Calculations on chalcopyrite CdSnAs2 with rev-vdW-DF2 yield an enthalpy of formation of -0.09 eV per atom. In experiments on CdSnAs2 (I-42d), the formation enthalpy is -60.7 kJ/mol.

Calculations on RbKS (Pnma) with HSE06 yield an enthalpy of formation of -1.12 eV per atom.

Calculations on Be2SnPbSb4 (I-4) with PBEsol yield an enthalpy of formation of 0.10 eV per atom.

With HSE06, we obtain for Pb5SnTe6 (C2/m) (remark: doubtful: it includes the strain energy of another functional's geometry) an enthalpy of formation of -0.44 eV per atom.

With LDA, we obtain for Zr3TaTe8 (R-3m) (remark: doubtful: it includes the strain energy of another functional's geometry) an enthalpy of formation of -0.71 eV per atom.

Calculations on a free-standing 2D crystal of Sb2CrS6 (C2/m) (1 ML) with r2SCAN+rVV10 yield an enthalpy of formation of -0.43 eV per atom.

With HSE06, we obtain for Nb2Cr3Mo (R-3m) an enthalpy of formation of 0.57 eV per atom.

With r2SCAN+rVV10, we obtain for a sheet of NiV2F12 (P-1) (1 layer) an enthalpy of formation of -2.81 eV per atom.

With HSE06, we obtain for CsNa2Bi (Pmmn) an enthalpy of formation of -0.45 eV per atom.

Calculations on a free-standing 2D crystal of ordered SnS0.25Se1.75 (Cm) (1 ML) with r2SCAN-L (remark: doubtful: it includes the strain energy of another functional's geometry) yield an enthalpy of formation of -0.40 eV per atom.

With SCAN+rVV10, we obtain for SrPb4Se5 (Immm) (remark: doubtful: it includes the strain energy of another functional's geometry) an enthalpy of formation of -0.91 eV per atom.

Calculations on V3Cr4 (R3m) with PBEsol yield an enthalpy of formation of -0.07 eV per atom.

With r2SCAN+rVV10, we obtain for a free-standing 2D crystal of NbMn2S6 (C2/m) (1 ML) (remark: doubtful: it includes the strain energy of another functional's geometry) an enthalpy of formation of -0.92 eV per atom.

With HSE06, we obtain for Zr3Rh2PdAl2In (Amm2) an enthalpy of formation of -0.96 eV per atom.

Calculations on Pt5Ag (P4/mmm) with r2SCAN yield an enthalpy of formation of 0.00 eV per atom.

With HSE06, we obtain for InSnBr3 (R3c) (remark: doubtful: it includes the strain energy of another functional's geometry) an enthalpy of formation of -0.80 eV per atom.

Calculations on In2Al4Te5Se (Cm) with rev-vdW-DF2 yield an enthalpy of formation of -0.39 eV per atom.

With LDA, we obtain for Ca3Mg2Al7 (C2/m) (remark: doubtful: it includes the strain energy of another functional's geometry) an enthalpy of formation of -0.24 eV per atom.

Calculations on Mg3SeS2 (Pm) with r2SCAN yield an enthalpy of formation of -1.59 eV per atom.

With PET-OMat-S (machine-learned potential), we obtain for Pt5Ni4 (C2/m) an enthalpy of formation of -0.07 eV per atom.

Calculations on Sr3In4O9 (R32) with r2SCAN yield an enthalpy of formation of -2.27 eV per atom.

With r2SCAN, we obtain for NaFeGe2O6 (C2/c) (remark: not the ground state) an enthalpy of formation of -1.84 eV per atom.

With PET-MAD-S 1.6 (machine-learned potential), we obtain for Ta3Ag2 (I4/mmm) an enthalpy of formation of 0.15 eV per atom.

With GAM, we obtain for Zr6Ti12O (R-3m) (remark: doubtful: it includes the strain energy of another functional's geometry) an enthalpy of formation of -0.19 eV per atom.

With r2SCAN+rVV10, we obtain for Ti5Ni3 (Im-3m) an enthalpy of formation of -0.19 eV per atom.

With r2SCAN, we obtain for ordered SrMo0.5W0.5O3 (C2/m) an enthalpy of formation of -2.64 eV per atom.

With MACE-MPA-0 (machine-learned potential), we obtain for BaZnO2 (P3121) an enthalpy of formation of -2.14 eV per atom.

With r2SCAN+rVV10, we obtain for Rb2NiBr4Cl2 (I4/mmm) an enthalpy of formation of -1.39 eV per atom.

With r2SCAN, we obtain for ordered In0.75Al0.25Sb0.375P0.375As0.25 (Cm) an enthalpy of formation of -0.31 eV per atom.

Calculations on SrAuZnSi2 (I-4m2) with LDA (remark: doubtful: it includes the strain energy of another functional's geometry) yield an enthalpy of formation of -0.50 eV per atom.

Calculations on TaW6 (R-3) with BEEF-vdW (remark: doubtful: it includes the strain energy of another functional's geometry) yield an enthalpy of formation of -0.04 eV per atom.

Calculations on a sheet of Hf2TiS5Se (Cm) (1 layer) with SCAN+rVV10 yield an enthalpy of formation of -1.62 eV per atom.